Crystal & Space group & Functional & Computed electronic band gap [eV] \\
\hline
RbAgO2 & Cmcm & r²SCAN & 1.46 \\
InAlTe2 & I4/mcm & r²SCAN & 0.16 \\
Mg$_{5}$SeS$_{4}$ & I4/mmm & DD-RSH-CAM with spin-orbit coupling & 4.04 \\
Zn$_{3}$Al$_{2}$Te$_{6}$ & P1 & r2SCAN+rVV10 & 1.88 \\
MnB$_{12}$S$_{11}$O$_{54}$ & P1 & r2SCAN+rVV10 & 0.98 \\
Ba$_{2}$Pd$_{9}$Sb$_{3}$ & C2/c & r²SCAN & 0.00 \\
Mg$_{2}$NbN$_{3}$ & P2$_{1}$/c & HSE06 & 2.21 \\
Ga$_{2}$GeS & I$\bar{4}$2d & r2SCANh & 1.71 \\
Bi3(TeO6)(BO3) & P63 & DD-RSH-CAM with spin-orbit coupling & 4.43 \\
Cs$_{2}$GeO$_{2}$ & P$\bar{1}$ & G0W0 with spin-orbit coupling & 3.55 \\
BaBi$_{2}$O$_{5}$ & Cmcm & HSE06 & 0.00 \\
Ba$_{7}$SrSn$_{12}$O$_{32}$ & Cm & r2SCANh & 3.71 \\
BiOS & Cmce & HSE06 & 1.08 \\
CdZn$_{7}$Se$_{8}$ & F$\bar{4}$3m & HSE06 & 2.27 \\
AgHg$_{2}$GaTe$_{4}$ & I$\bar{4}$2m & HSE06 & 0.60 \\
AgAl$_{3}$As$_{2}$Te$_{2}$ & P$\bar{4}$m2 & r²SCAN & 1.19 \\